First-principles data

| Formula | Symmetry | System | Theory | Remark | Result |
|---|---|---|---|---|---|
| zinc-blende InP | F-43m | Re on In's site, net spin 2 μB at charge +2 and 1 μB at charge +1 | HISS | such values missed their lab check | photon energy of vertical emission on electron capture at charge +2, if radiative 1.32 eV; Franck-Condon photoionization energy for electron release from charge +1 1.57 eV; vertical transition energy for radiative hole capture, initial charge state +1 0.15 eV; vertical optical transition energy for hole ionization at q = +2 0.41 eV |
| m-ZrO₂ | - | La-on-Zr substitution, M_tot = 2 μ_B at q = +1, M_tot = 1 μ_B at q = 0 | HSE06 hybrid DFT | the same atoms are lower as another defect; such energies were too low in their lab check | photon energy of vertical emission on electron capture at charge +1, if radiative 3.40 eV |
| cubic Y₂O₃ | - | Hf-on-Y substitution, 6-fold O-coordinated Y site, mean distance 2.28 Å, total magnetic moment 0 μB for q = +1 and 1 μB for q = 0, metastable configuration for q = +1 | r2SCAN meta-GGA | the host also self-traps holes; such energies were too low in their lab check | vertical transition energy for radiative hole capture, initial charge state 0 3.11 eV |
| monoclinic HfO2 | P21/c | N on O's site next to a vacancy of O, on the O site with 4 Hf neighbours at a mean 2.20 Å and the O site with 4 Hf neighbours at a mean 2.20 Å, net spin 1 μB at charge 0 and 0 μB at charge -1, in a metastable form at charge 0 | r2SCAN meta-GGA | the host also self-traps holes; such energies were too low in their lab check | vertical transition energy for radiative hole capture, initial charge state -1 2.33 eV; vertical optical transition energy for hole ionization at q = 0 4.13 eV |
| alpha-quartz SiO₂ | #154 | F interstitial adjacent to a N-on-O substitution, M_tot = 1 μ_B at q = +1, M_tot = 0 μ_B at q = 0 | DD-r2SCAN | such values missed their lab check | photon energy of vertical emission on electron capture at charge +1, if radiative 5.45 eV; Franck-Condon photoionization energy for electron release from charge 0 8.79 eV; vertical transition energy for radiative hole capture, initial charge state 0 1.79 eV; vertical optical transition energy for hole ionization at q = +1 5.13 eV |
| anatase TiO₂ | - | Co-on-Ti substitution, total spin moment of 3 μB in the +2 charge state and 2 μB in the +1 charge state, with a metastable structure in the +1 charge state | HISS | the same atoms are lower as another defect; the spin is unsure; such values missed their lab check | photon energy of vertical emission on electron capture at charge +2, if radiative 2.39 eV; Franck-Condon photoionization energy for electron release from charge +1 4.11 eV |
| Si-I | - | N interstitial adjacent to a substitutional Bi dopant, M_tot = 0 μ_B at q = +2, M_tot = 1 μ_B at q = +1 | HSE06 hybrid DFT | such energies were too low in their lab check | photon energy of vertical emission on electron capture at charge +2, if radiative 0.86 eV; vertical optical transition energy for hole ionization at q = +2 0.28 eV |
| cubic In₂O₃ | - | Pd-on-In substitution, 6-fold O-coordinated In site, mean distance 2.18 Å, total magnetic moment 0 μB for q = +1 and 1 μB for q = 0 | HSE06 hybrid DFT | the host also self-traps holes; such energies were too low in their lab check | vertical transition energy for radiative hole capture, initial charge state 0 1.07 eV |
| zincblende ZnS | #216 | P-on-S substitution, M_tot = 0 μ_B at q = +3, M_tot = 1 μ_B at q = +2 | HISS | it has rearranged away from the named sites; a lower electronic state was found; one charge is never the lowest (negative U); such values missed their lab check | photon energy of vertical emission on electron capture at charge +3, if radiative 1.14 eV; vertical optical transition energy for hole ionization at q = +3 2.79 eV |
| ordered Hf₀.₅Zr₀.₅O₂ | #7 | Sb-on-Hf substitution, total spin moment of 0 μB in the -3 charge state and 1 μB in the -4 charge state, with a metastable structure in the -4 charge state | DD-r2SCAN | one charge is never the lowest (negative U); the same atoms are lower as another defect; the host also self-traps holes; such values missed their lab check | vertical transition energy for radiative hole capture, initial charge state -4 4.31 eV |
| zincblende SiC | - | Co-on-Si substitution, M_tot = 4 μ_B at q = -1, M_tot = 3 μ_B at q = -2 | DD-r2SCAN | the spin is unsure; such values missed their lab check | photon energy of vertical emission on electron capture at charge -1, if radiative 0.23 eV; Franck-Condon photoionization energy for electron release from charge -2 0.74 eV; vertical transition energy for radiative hole capture, initial charge state -2 1.86 eV; vertical optical transition energy for hole ionization at q = -1 2.37 eV |
| β-Si₃N₄ | - | O interstitial adjacent to a Hf-on-Si substitution, total spin moment of 1 μB in the -1 charge state and 0 μB in the -2 charge state, with a metastable structure in the -2 charge state | r2SCAN meta-GGA | one charge is never the lowest (negative U); such energies were too low in their lab check | photon energy of vertical emission on electron capture at charge -1, if radiative 1.81 eV; Franck-Condon photoionization energy for electron release from charge -2 4.21 eV; vertical transition energy for radiative hole capture, initial charge state -2 0.78 eV; vertical optical transition energy for hole ionization at q = -1 3.18 eV |
| rutile SnO2 | P42/mnm | Cr on Sn's site, net spin 2 μB at charge 0 and 3 μB at charge -1 | HSE06 hybrid DFT | such energies were too low in their lab check | photon energy of vertical emission on electron capture at charge 0, if radiative 0.35 eV; Franck-Condon photoionization energy for electron release from charge -1 2.05 eV; vertical transition energy for radiative hole capture, initial charge state -1 0.81 eV; vertical optical transition energy for hole ionization at q = 0 2.51 eV |
| monoclinic Ga₂O₃ | - | missing Ga atom adjacent to a F-on-O substitution, Ga site with 4 O neighbours at a mean 1.84 Å and O site with 3 Ga neighbours at a mean 1.91 Å, magnetic moment 1 μ_B at q = -1 and 0 μ_B at q = -2, metastable configuration at q = -2 | DD-r2SCAN | the host also self-traps holes; such values missed their lab check | vertical transition energy for radiative hole capture, initial charge state -2 1.74 eV; vertical optical transition energy for hole ionization at q = -1 4.46 eV |
| periclase (MgO) | - | C-on-O substitution, M_tot = 2 μ_B at q = 0, M_tot = 1 μ_B at q = -1 | HSE06 hybrid DFT | such energies were too low in their lab check | photon energy of vertical emission on electron capture at charge 0, if radiative 1.60 eV; Franck-Condon photoionization energy for electron release from charge -1 4.00 eV; vertical transition energy for radiative hole capture, initial charge state -1 2.54 eV; vertical optical transition energy for hole ionization at q = 0 4.94 eV |
| cubic diamond (C) | - | substitutional Cr dopant, M_tot = 2 μ_B at q = 0, M_tot = 1 μ_B at q = -1 | r2SCAN meta-GGA | such energies were too low in their lab check | photon energy of vertical emission on electron capture at charge 0, if radiative 0.69 eV; Franck-Condon photoionization energy for electron release from charge -1 0.75 eV; vertical transition energy for radiative hole capture, initial charge state -1 3.61 eV; vertical optical transition energy for hole ionization at q = 0 3.67 eV |
| zincblende Si₀.₅Ge₀.₅ | #216 | missing Ge atom adjacent to a C-on-Si substitution, ordered-alloy cell, N↑ − N↓ equivalent to 1 μB with defect charge -1 and 0 μB with defect charge -2 | DD-r2SCAN | the same atoms are lower as another defect; such values missed their lab check | photon energy of vertical emission on electron capture at charge -1, if radiative 0.08 eV; Franck-Condon photoionization energy for electron release from charge -2 0.39 eV; vertical transition energy for radiative hole capture, initial charge state -2 0.71 eV; vertical optical transition energy for hole ionization at q = -1 1.01 eV |
| cubic BAs | #216 | Sb-on-B substitution, M_tot = 0 μ_B at q = +2, M_tot = 1 μ_B at q = +1 | r2SCAN meta-GGA | such energies were too low in their lab check | photon energy of vertical emission on electron capture at charge +2, if radiative 0.66 eV; Franck-Condon photoionization energy for electron release from charge +1 0.81 eV; vertical transition energy for radiative hole capture, initial charge state +1 0.56 eV; vertical optical transition energy for hole ionization at q = +2 0.71 eV |
| alpha-Ge | - | Li interstitial adjacent to a monovacancy, M_tot = 2 μ_B at q = -1, M_tot = 1 μ_B at q = -2 | HISS | the spin is unsure; such values missed their lab check | photon energy of vertical emission on electron capture at charge -1, if radiative 0.33 eV; vertical optical transition energy for hole ionization at q = -1 0.73 eV |
| zincblende CdTe | #216 | Ge-on-Cd substitution, M_tot = 0 μ_B at q = +2, M_tot = 1 μ_B at q = +1 | r2SCAN meta-GGA | such energies were too low in their lab check | photon energy of vertical emission on electron capture at charge +2, if radiative 0.59 eV; vertical optical transition energy for hole ionization at q = +2 0.58 eV |
| Si₂N₂O | #36 | Ti-on-Si substitution, total spin moment of 2 μB in the -2 charge state and 1 μB in the -3 charge state, with a metastable structure in the -2 charge state | DD-r2SCAN | one charge is never the lowest (negative U); such values missed their lab check | photon energy of vertical emission on electron capture at charge -2, if radiative 1.83 eV; Franck-Condon photoionization energy for electron release from charge -3 4.38 eV; vertical transition energy for radiative hole capture, initial charge state -3 3.66 eV; vertical optical transition energy for hole ionization at q = -2 6.21 eV |
| alpha-GaN | - | missing N atom adjacent to a Mg-on-Ga substitution, M_tot = 0 μ_B at q = +2, M_tot = 1 μ_B at q = +1 | DD-r2SCAN | one charge is never the lowest (negative U); such values missed their lab check | photon energy of vertical emission on electron capture at charge +2, if radiative 1.67 eV; Franck-Condon photoionization energy for electron release from charge +1 3.55 eV; vertical transition energy for radiative hole capture, initial charge state +1 0.14 eV; vertical optical transition energy for hole ionization at q = +2 2.02 eV |
| wurtzite AlN | - | Sr-on-Al substitution, M_tot = 2 μ_B at q = +1, M_tot = 1 μ_B at q = 0 | HSE06 hybrid DFT | such energies were too low in their lab check | photon energy of vertical emission on electron capture at charge +1, if radiative 4.16 eV; Franck-Condon photoionization energy for electron release from charge 0 5.54 eV; vertical transition energy for radiative hole capture, initial charge state 0 0.05 eV; vertical optical transition energy for hole ionization at q = +1 1.43 eV |
| zincblende GaAs | - | missing As atom adjacent to an O-on-As substitution, total spin moment of 0 μB in the +2 charge state and 1 μB in the +1 charge state, with a metastable structure in the +2 charge state | r2SCAN meta-GGA | one charge is never the lowest (negative U); such energies were too low in their lab check | photon energy of vertical emission on electron capture at charge +2, if radiative 0.39 eV; vertical optical transition energy for hole ionization at q = +2 0.57 eV |